{"formula": "amorphous mixed oxide of indium, gallium and zinc in the atomic proportions 2:3:1", "case": "O atom (neighbours Ga at 1.91 Å (which has 4 O), In at 2.10 Å (5 O), In at 2.17 Å (6 O), Zn at 2.19 Å (5 O); 2.64 Å from the defect) at an O vacancy holding one H (charge -1; as H on metal; the missing O was bonded to 1 In, 2 Ga and 1 Zn; nearest metals Ga at 1.6 Å, Ga at 1.8 Å, Zn at 2.5 Å, In at 2.8 Å and Ga at 3.3 Å)", "xc": "LAK on r2SCAN geometries", "remark": "such values missed their lab check; a learned potential made the glass; metals trap two of the electrons, and in HSE06 such forms are almost never as stable as charge +1", "C_Q (e²qQ/h) of ¹⁷O [MHz]": 2.86, "η_Q": 0.43}
{"formula": "amorphous SiO2 on amorphous InGaZnO4", "case": "O atom (bonded to 1 Ga at 1.89 Å, 1 W at 1.90 Å and 1 In at 2.22 Å; bonded to the added W; 6.3 Å into the amorphous InGaZnO4 from the other interface) at W on Ga's site with added H (charge +3; spin moment 1 μB; 6.8 Å into the amorphous InGaZnO4 from the interface) in a stack", "xc": "r2SCAN ΔSCF on HSE06 geometries", "remark": "atoms' shifts narrowly missed their lab check; one small model of the interface; the mean of any spin-split line; includes a wider rearrangement of the stack; an unsure alignment", "O 1s BE shift vs. the same atom without the defect [eV]": 1.26}
{"formula": "amorphous In-Zn oxide (In:Zn = 1:2)", "case": "O atom (bonded to 2 In and 2 Zn; 2.70 Å from the defect) at an O vacancy holding one H (charge -1; as H on metal; the missing O was bonded to 2 In and 2 Zn; nearest metals Zn at 1.9 Å, In at 1.9 Å, Zn at 2.4 Å, In at 2.6 Å and Zn at 3.0 Å)", "xc": "HSE06 on r2SCAN geometries", "remark": "such values missed their lab check; a learned potential made the glass; it may ionize in a larger cell; metals trap two of the electrons, and in HSE06 such forms are almost never as stable as charge +1", "C_Q (e²qQ/h) of ¹⁷O [MHz]": 1.01}
{"formula": "h-boron nitride", "case": "vacancy–Be complex (V_N–Be_B), at the measured lattice, charge +1, spin 1/2, about Cs symmetry, nucleus: N with 3 B at 1.38 to 1.48 Å, 1.38 Å from the atom with the most spin, mean of 2 alike, the higher in isotropic coupling's size of 2 such", "xc": "hybrid DFT (HSE06)", "remark": "this charge is never the stable one; the sign means little, as η is near 1", "C_Q(¹⁴N) [MHz]": 0.55, "quadrupolar asymmetry parameter η_Q": 0.92}
{"formula": "hafnium (Hf)", "sg": "P63/mmc", "case": "Bi at a substitutional site (Bi_Hf)", "xc": "optB86b-vdW on r2SCAN geometries", "remark": "not checked against measurements", "heat of solution of Bi from bulk bismuth [eV]": -0.04}
{"formula": "indium phosphide (InP)", "sg": "F-43m", "case": "ordered alloy with Sn substituting for 1 of 8 In atoms, charge-neutral In7SnP8 cell with F-43m symmetry, sheared on the (111) plane in the [11-2] direction, remaining stresses relaxed to zero", "xc": "DFT-PBEsol", "remark": "not checked against measurements; another distortion may set in much earlier; earlier instabilities weren't tested", "ideal shear strength (ISS) taken as the first peak in true stress [GPa]": 2.71, "γ_eng at τ_peak [%]": 31.5, "ideal shear strength change (τ_alloy − τ_host)/τ_host [%]": -31.9}
{"formula": "a-In-Zn-O (cation ratio In:Zn = 1:1)", "case": "In atom (bonded to 5 O at 2.03 to 2.54 Å), defect-free quenched configuration #5", "xc": "r2SCAN with semicore states", "remark": "such values missed their lab check, which had only other elements; a learned potential made the glass", "¹¹⁵In nuclear quadrupole coupling constant (C_Q) [MHz]": 380}
{"formula": "β-Si3N4(0001) with 6.0 NH2 and 6.0 NH per nm²", "case": "etch step (*N)2(*NH)Si(CH3) + H2O(g) → (*N)2(*NH)Si(OH) + CH4(g) (H2O replacing CH3), 1.50 nm² cell", "xc": "HSE06-D3(BJ)//r2SCAN+rVV10 with a ωB97M-V cluster correction", "remark": "not checked against measurements", "initial-state adsorption energy E_ad (negative for binding) [eV]": -0.49, "reaction energy from separated reactants to separated products [eV]": -1.54, "energy of reaction from infinitely separated reactants to surface-bound products prior to desorption [eV]": -1.69, "desorption energy of the gas-phase product [eV]": 0.15}
{"formula": "NiAl(110) surface carrying 1.1 Br atoms per nm² on its terrace", "case": "etch step *Ni + *Br → NiBr(g) (the Ni is an adatom, and takes Br from the terrace), surface unit cell of 0.92 nm²", "xc": "r2SCAN+rVV10", "remark": "not checked against measurements; another form of the site takes a further ligand with no barrier; the open-shell product is less sure", "effective barrier including desorption, defined as the largest rise from any state to a later state [eV]": 3.54}
{"formula": "amorphous mixed oxide of indium, gallium and zinc in the atomic proportions 1:4:1", "case": "In atom (with a share of the trapped electrons; neighbours O at 2.14, 2.23, 2.35 and 2.62 Å; nearest metal Zn at 2.90 Å; 4.02 Å from the defect) at interstitial H (charge -1; as a hydroxyl; nearest metals Zn at 2.4 Å, Ga at 2.5 Å, In at 2.6 Å, Zn at 2.7 Å and Zn at 2.7 Å)", "xc": "DFT (r2SCAN)", "remark": "not checked against measurements; a learned potential made the glass; it may ionize in a larger cell; metals trap two of the electrons, and in HSE06 such forms are almost never as stable as charge +1; without the cell's charged background, about 0.2 eV higher per unit of positive charge; with the core hole its sign may differ", "initial-state ΔBE(In 1s) vs. the In mean in the defect-free film [eV]": -0.10, "initial-state contribution to the In 1s binding energy shift, referenced to the same atom with no defect present [eV]": -0.39}
{"formula": "arsenic triselenide (As2Se3)", "sg": "C2/m", "case": "Cd-on-As substitution (Cd_As), 4i lattice site, nearest-neighbour shell of 6 Se atoms, mean separation 2.68 Å", "xc": "DD-RSH-CAM", "shortest Cd–Se bond length, q = -1 [Å]": 2.75, "off-center distance of the Cd dopant, charge state -1 [Å]": 0.09}
{"formula": "barium-doped HfO2 in the polar Pca2_1 phase, Ba on 6.25% of cation sites with compensating V_O on 3.12% of O sites", "case": "in-plane cell vectors of the polar phase's (111) plane scaled by +2% biaxial strain, own orientation of lowest energy, one special quasi-random Hf30Ba2O62 cell", "xc": "DFT (r2SCAN)", "remark": "not checked against measurements", "energy relative to the polar o-phase (Pca2_1) film [meV per formula unit]": 0.0}
{"formula": "Ag at the coincidence interface of Mo(110) with N-terminated TiN(111)", "case": "one solute atom per 0.98 nm², matched at 14:13 surface cells, rotated by 0.8°, TiN strained by 0.2% and -2.7%", "xc": "DFT (r2SCAN)", "remark": "this method missed its lab check; an idealized interface, with no sites tried inside the TiN; the fracture surfaces are metastable", "Δ(2γ_int) per solute atom in the Rice-Wang model, solute on the Mo fracture surface (negative = embrittling) [eV]": -1.84, "change in work of separation per unit area (solute on the Mo fracture surface) [J m-2]": -0.30}
{"formula": "a single Bi adatom on Rh(100)", "xc": "DFT-PBEsol", "remark": "the same calculation in r2SCAN+rVV10 missed its lab check on metal adatoms", "adatom adsorption energy E_ads (gas-phase atom as zero, negative if bound) [eV]": -5.293}
{"formula": "near-interface Ga dangling bond (3 × N back bonds) with NH2 added, SiO2 on polar GaN faces", "case": "depth 0.6 Å in the GaN, Ga-polar (0001) face against SiO2, interface 1", "xc": "DFT (r2SCAN)", "remark": "one site in one model; a metastable level in HSE06; a lower structure may be missing; the passivant also bonds to other atoms; its depth differs with its charge; the same calculation in HSE06 missed its lab check", "thermodynamic charge-state transition energy (+2/+1) from the valence band top of GaN [eV]": 0.30}
{"formula": "clean (100) surface of silicon with p(2×2) ordering of buckled dimers", "case": "C atom (bonded to 3 H and C) of intact adsorbed EtNH2, adsorbed at an areal density of 0.85/nm²", "xc": "HSE06 ΔSCF on r2SCAN+rVV10 geometries", "remark": "not checked against measurements", "core-level C 1s binding-energy shift (relative to C bonded to 3 H and C in gaseous EtNH2) [eV]": 0.24}